Simulation summary

Calculations on TiRh3In2 (space group P4/mmm) with TM yield a density of states within about 0.4 eV of the Fermi energy of 0.567 states/eV per atom.
Calculations on a neutral Rh vacancy in BaRh2B2 (space group I4/mmm) (25-atom cell) with HSE06 hybrid DFT yield a density of states within about 0.4 eV of the Fermi energy of 0.267 states/eV per atom.
With DFT (PBEsol), we obtain for Bi substituting for Al in B2 RhAl (1 in 16) a density of states within about 0.4 eV of the Fermi energy of 0.494 states/eV per atom.
Calculations on Ta substituting for Nb (site 1 of 2) in ZrNb2MoS8 (space group P3m1) (1 in 6) with HSE06 hybrid DFT yield a density of states within about 0.4 eV of the Fermi energy of 0.192 states/eV per atom, a DOS spin polarization near E_F of -45.80 % and a largest single-site spin moment (m_max) of 0.653 μB.
Calculations on Ti₃Ni (space group Pm-3n, #223) with HSE06 hybrid DFT yield a density of states within about 0.4 eV of the Fermi energy of 0.850 states/eV per atom.
Calculations on Ti₄Al (space group C2/c, #15) with r2SCAN meta-GGA (remark: doubtful: the average over energy may be far from the value at the Fermi level itself, and can even change the other way) yield a density of states within about 0.4 eV of the Fermi energy of 1.210 states/eV per atom.
With MS2, we obtain for Ta₈Cr₁₅Mo (space group R-3m, #166) a density of states within about 0.4 eV of the Fermi energy of 0.960 states/eV per atom.
With r2SCAN meta-GGA, we obtain for Nb4W5 (space group I4/mmm) a density of states within about 0.4 eV of the Fermi energy of 0.621 states/eV per atom.
Calculations on a neutral V_Pd center in MgPd₂Au₅ (space group Pbam, #55) (32-atom cell) with r²SCAN+D3(BJ) yield a density of states within about 0.4 eV of the Fermi energy of 0.274 states/eV per atom.
With r2SCAN meta-GGA, we obtain for a neutral Pd_Zn center (8-fold site) in HfPdZn₄ (space group P4/mmm, #123) (24-atom cell) a density of states within about 0.4 eV of the Fermi energy of 0.441 states/eV per atom.
Calculations on a W_Hf center (13-fold site) in Hf₃TaRu₂ (space group P4/mmm, #123) (1 in 12) with HSE03 yield a density of states within about 0.4 eV of the Fermi energy of 0.492 states/eV per atom.
With DFT (PBEsol), we obtain for a neutral V_B center (site 1 of 2) in InB₄Sb₅ (space group Cm, #8) (30-atom cell) a density of states within about 0.4 eV of the Fermi energy of 0.170 states/eV per atom.